Calculations on the electron-impact fragmentation of IrO(OH) gas into the cation Ir(OH)⁺ and the atomic anion O⁻ with CCSD(T)//ωB97X-D3(BJ) (remark: not checked against measurements; some of this molecule's thresholds have a large triples correction) yield a minimum energy thermochemically required for the reaction at 0 K of 13.43 eV.
Calculations on the dissociative attachment process e + SiH$_2$(NiPr$_2$) → H + SiH(NiPr$_2$)⁻ in the gas phase with PBE0-D3(BJ)//ωB97X-D3(BJ) (remark: not checked against measurements) yield a minimum energy thermochemically required for the reaction at 0 K of 2.01 eV.
Calculations on the gas-phase dissociative electron attachment e⁻ + nPrSH → nPr⁻ + SH (parent molecule: 1-propanethiol) with CCSD(T)//ωB97X-D3(BJ) (remark: not checked against measurements) yield a minimum energy thermochemically required for the reaction at 0 K of 3.14 eV.
With r²SCAN-D4//ωB97X-D3(BJ), we obtain for the gas-phase dissociative ionization e⁻ + OsBr → Os + Br⁺ + 2 e⁻ (remark: not checked against measurements; includes a large, rough spin-orbit shift) a minimum energy thermochemically required for the reaction at 0 K of 15.22 eV.
Calculations on the gas-phase ion-pair formation e⁻ + GaHMe → GaH⁺ + CH3⁻ + e⁻ with ωB97M-V//ωB97X-D3(BJ) (remark: not checked against measurements) yield a minimum energy thermochemically required for the reaction at 0 K of 9.83 eV.
With CCSD(T)//ωB97X-D3(BJ), we obtain for dissociative electron attachment to gas-phase ReO$_3$F yielding O⁻ and ReO$_2$F (remark: not checked against measurements; some of this molecule's thresholds have a large triples correction) a minimum energy thermochemically required for the reaction at 0 K of 4.47 eV.
With B2GP-PLYP-D3(BJ)//ωB97X-D3(BJ), we obtain for the gas-phase dissociative ionization e⁻ + Sn(NMe2)3 → Sn(NMe2)2⁺ + NMe2 + 2 e⁻ (remark: not checked against measurements) a minimum energy thermochemically required for the reaction at 0 K of 7.85 eV.
Calculations on the gas-phase dissociative electron attachment e⁻ + TaCl5(NCMe) → TaCl5⁻ + MeCN (NCMe: acetonitrile) with PBE0-D3(BJ)//ωB97X-D3(BJ) (remark: not checked against measurements) yield a minimum energy thermochemically required for the reaction at 0 K of -1.64 eV.
With r²SCAN-D4//ωB97X-D3(BJ), we obtain for the gas-phase dissociative electron attachment e⁻ + ZnEt(SH) → Zn(SH) + C2H5⁻ (remark: not checked against measurements) a minimum energy thermochemically required for the reaction at 0 K of 3.09 eV.
With r²SCAN-D4//ωB97X-D3(BJ), we obtain for the gas-phase dissociative ionization e⁻ + Ru(allyl)Cl(CO)3 → RuCl(CO)3⁺ + allyl + 2 e⁻ (remark: not checked against measurements) a minimum energy thermochemically required for the reaction at 0 K of 10.41 eV.
With PBE0-D3(BJ)//ωB97X-D3(BJ), we obtain for the gas-phase dissociative ionization e⁻ + InCl3(thf) → InCl2(thf)⁺ + Cl + 2 e⁻ (thf: tetrahydrofuran) (remark: not checked against measurements) a minimum energy thermochemically required for the reaction at 0 K of 10.66 eV.
With r²SCAN-D4//ωB97X-D3(BJ), we obtain for the gas-phase dissociative electron attachment e⁻ + IrCp(CO)(PMe3) → IrCp(PMe3)⁻ + CO (remark: not checked against measurements) a minimum energy thermochemically required for the reaction at 0 K of 2.64 eV.